Simulation summary

Fe3Co4Ni2Si3 in No. 164 (-1% equibiaxial strain in (0001)) was studied in DFT-PBE, where its strain normal to the (0001) plane equals 0.957 %.
VSnS2Se2 in No. 156 (+0.8% equibiaxial strain in (0001)) was studied in r2SCAN+D3(BJ), where its strain normal to the (0001) plane equals -0.739 %.